Computed values

compound  case  functional  remark  result
gas-phase reaction Se(NMe2)2 → Se(NMe2) + NMe2  -  r2SCAN-D4//PBE0-D3(BJ)  not checked against measurements  reaction enthalpy for bond cleavage at 298 K 154.6 kJ/mol
the gas-phase reaction B(SiMe3)Cl2 → BCl2 + SiMe3  -  CCSD(T)//PBE0-D3(BJ)  not checked against measurements  reaction enthalpy for bond cleavage at 298 K 372.3 kJ/mol
the gas-phase reaction PdMe2(PMe3)2 → PdMe(PMe3)2 + Me  -  r2SCAN-D4//PBE0-D3(BJ)  not checked against measurements  reaction enthalpy for bond cleavage at 298 K 215.7 kJ/mol
gas-phase reaction BH2I → BHI + H  -  ωB97M(2)//PBE0-D3(BJ)  not checked against measurements  reaction enthalpy for bond cleavage at 298 K 435.5 kJ/mol
gas-phase reaction MgCp(tBu) → MgCp + tBu  -  ωB97M(2)//PBE0-D3(BJ)  not checked against measurements  reaction enthalpy for bond cleavage at 298 K 204.1 kJ/mol
gas-phase reaction Ta(OtBu)5 → Ta(OtBu)4 + OtBu  -  r2SCAN-D4//PBE0-D3(BJ)  not checked against measurements  reaction enthalpy for bond cleavage at 298 K 397.1 kJ/mol
gas-phase reaction InEtCl2 → InEtCl + Cl  -  PBE0-D3(BJ)  not checked against measurements  reaction enthalpy for bond cleavage at 298 K 373.8 kJ/mol; ΔrS(298 K, 1 bar) 142 J/(mol K)
gas-phase reaction RhBr3 → RhBr2 + Br  -  CCSD(T)//PBE0-D3(BJ)  not checked against measurements; a ground state's spin is unsure; the program warned about an electronic state  reaction enthalpy for bond cleavage at 298 K 234.7 kJ/mol
gas-phase reaction AuMe3(thf) → AuMe3 + THF  thf: tetrahydrofuran  r2SCAN-D4//PBE0-D3(BJ)  this method missed its lab check  reaction enthalpy for bond cleavage at 298 K 80.4 kJ/mol
the gas-phase reaction BF3(OMe2) → BF3 + Me2O  -  ωB97M(2)//PBE0-D3(BJ)  this method missed its lab check  reaction enthalpy for bond cleavage at 298 K 59.7 kJ/mol
gas-phase reaction TiF4(OH2) → TiF4 + H2O  -  CCSD(T)//PBE0-D3(BJ)  not checked against measurements  reaction enthalpy for bond cleavage at 298 K 50.0 kJ/mol
gas-phase reaction Hf(NH2)3(NMe2) → Hf(NH2)3 + NMe2  -  PBE0-D3(BJ)  not checked against measurements; a structure keeps a stray imaginary mode  reaction enthalpy for bond cleavage at 298 K 368.1 kJ/mol; ΔrS(298 K, 1 bar) 178 J/(mol K)
the gas-phase reaction ScCl2(NH2) → ScCl2 + NH2  -  CCSD(T)//PBE0-D3(BJ)  not checked against measurements  reaction enthalpy for bond cleavage at 298 K 431.2 kJ/mol
gas-phase reaction HfCl3(OSiH3) → HfCl2(OSiH3) + Cl  -  CCSD(T)//PBE0-D3(BJ)  not checked against measurements  reaction enthalpy for bond cleavage at 298 K 507.4 kJ/mol
the gas-phase reaction ZnCl(OPh) → ZnCl + OPh  -  ωB97M-V//PBE0-D3(BJ)  not checked against measurements  reaction enthalpy for bond cleavage at 298 K 282.6 kJ/mol; ΔrG (298 K, 1 bar) 235 kJ/mol; ΔrG (500 K, 1 bar) 201 kJ/mol; ΔrG (700 K, 1 bar) 166 kJ/mol
gas-phase reaction BiCl2(NiPr2) → BiCl2 + NiPr2  -  r2SCAN-D4//PBE0-D3(BJ)  not checked against measurements  reaction enthalpy for bond cleavage at 298 K 163.5 kJ/mol